First-principles data

the gas-phase dissociative ionization e⁻ + GeMe3(SiH3) → GeMe2(SiH3) + CH3⁺ + 2 e⁻ by PBE0-D3(BJ)//ωB97X-D3(BJ) (remark: not checked against measurements) → thermodynamic threshold energy at 0 K 13.19 eV
gas-phase dissociative electron attachment e⁻ + tBuNH2 → CH3C(CH2)(CH3)NH2 + H⁻, parent molecule: tert-butylamine by r2SCAN-D4//ωB97X-D3(BJ) (remark: not checked against measurements) → thermodynamic threshold energy at 0 K 3.39 eV
Cd⁺ + F⁻ ion-pair channel in gas-phase electron–CdF collisions by ωB97M-V//ωB97X-D3(BJ) (remark: not checked against measurements) → thermodynamic threshold energy at 0 K 8.05 eV
appearance of H⁺ from gaseous CoHF under electron impact (co-products: CoF + 2 e⁻) by PBE0-D3(BJ)//ωB97X-D3(BJ) (remark: not checked against measurements; a ground state's spin is unsure) → thermodynamic threshold energy at 0 K 16.53 eV
formation of rearranged As(CF<sub>3</sub>)<sub>2</sub>⁺ from As(CF<sub>3</sub>)<sub>3</sub> by electron impact in the gas phase (other products: CF<sub>3</sub> + 2e⁻) by PBE0-D3(BJ)//ωB97X-D3(BJ) (remark: not checked against measurements) → thermodynamic threshold energy at 0 K 11.49 eV
gas-phase dissociative ionization e⁻ + AlH3(OMe2) → AlH2(OMe2)⁺ + H + 2 e⁻ by CCSD(T)//ωB97X-D3(BJ) (remark: not checked against measurements) → thermodynamic threshold energy at 0 K 8.95 eV
the gas-phase dissociative ionization e⁻ + GeH2(CF3) → GeH2⁺ (as loosely held pieces) + CF3 + 2 e⁻ by PBE0-D3(BJ)//ωB97X-D3(BJ) (remark: not checked against measurements) → thermodynamic threshold energy at 0 K 10.87 eV
electron-attachment-induced fragmentation of vapor-phase TiF<sub>4</sub>(C<sub>2</sub>H<sub>4</sub>) into TiF<sub>3</sub>(C<sub>2</sub>H<sub>4</sub>)⁻ and neutral F by ωB97M-V//ωB97X-D3(BJ) (remark: not checked against measurements) → thermodynamic threshold energy at 0 K 3.29 eV